{"compound": "gaseous InCl(AsH3)", "system": "name: (arsine)chloroindium", "method": "ωB97M-V//ωB97X-D3(BJ)", "positive-ion energy change on relaxing from the neutral's geometry [eV]": -0.60, "energy change of the anion on relaxation from the neutral geometry [eV]": -0.12}